Formula & Space group & Method & Remark & Bulk modulus B [GPa] & measured \\
\hline
La2CdSi & Amm2 & MACE-MPA-0 (machine-learned potential) & - & 45 & - \\
BaSr3F4Cl4 & I4mm & PBE & - & 45 & - \\
CoAu3 & Pm-3m & PET-OMat-S (machine-learned potential) & not the ground state & 133 & - \\
tetragonal Ru2ThGe2 & I4/mmm & PET-OMat-S (machine-learned potential) & - & 155 & - \\
monoclinic Cu5Ni2 & C2/m & EAM (force field) & - & 151 & - \\
triclinic SnGeSi22 & P1 & GFN1-xTB (tight binding) & - & 83 & - \\
orthorhombic IrTiSi2 & Pmc21 & MACE-MPA-0 (machine-learned potential) & - & 166 & - \\
cubic ZrC & - & r²SCAN & - & 231 & bulk modulus 220 GPa (single crystal, 298 K) \\
triclinic Sn3GeS6Se2 & P1 & PBEsol & - & 14 & - \\
monoclinic InScY2N4 & Cm & PET-MAD-S 1.6 (machine-learned potential) & - & 168 & - \\
tetragonal CdMgGe2As4 & I-4 & SevenNet-0+D3(BJ) (machine-learned potential) & - & 57 & - \\
cubic Hg3CdSe4 & P-43m & Stillinger-Weber (force field) & - & 52 & - \\